DFT results

Within DFT (r2SCAN), vanadium tungsten oxide (V5WO12) (Cmmm, #65) is found to have a shear elastic modulus of 116 GPa and an E of 299 GPa.
Within DFT (PBEsol), NbSb3O8 (P-1, #2) is found to have a shear elastic modulus of 70 GPa and an E of 171 GPa.
Within DFT (r2SCAN), actinium cobalt oxide (Ac2CoO4) (I4/mmm, #139) is found to have a shear elastic modulus of 51 GPa and an E of 135 GPa.
MgGaPSe (R3m, #160) was studied in r²SCAN+rVV10, where its shear elastic modulus equals 31 GPa and its E equals 81 GPa.
intermetallic BaCuAu (P63/mmc, #194) was studied in DFT (r2SCAN), where its shear elastic modulus equals 21 GPa and its E equals 55 GPa.
Within DFT (PBEsol), sodium copper indium sulfide (NaCuIn2S4) (I-42m, #121) is found to have a shear elastic modulus of 17 GPa and an E of 46 GPa.
Within DFT (r2SCAN), sodium cobalt oxide (NaCo3O6) (Cmcm, #63) is found to have a shear elastic modulus of 40 GPa and an E of 103 GPa.
Within DFT (r2SCAN), HfSiS (P4/nmm, #129) is found to have a shear elastic modulus of 99 GPa and an E of 240 GPa.
Within DFT (r2SCAN), NbRh4Be3 (P4/mmm) is found to have a shear elastic modulus of 98 GPa and an E of 256 GPa.
Within DFT (r2SCAN), Cu11Hg6ZnSn5BTe24 (P1, #1) is found to have a shear elastic modulus of 21 GPa and an E of 55 GPa.
Within r²SCAN+U, CoVO4 (Imma) is found to have a shear elastic modulus of 108 GPa and an E of 272 GPa.
Within DFT (r2SCAN), iron aluminum boride (Fe7AlB6) (P-1, #2) is found to have a shear elastic modulus of 161 GPa and an E of 391 GPa.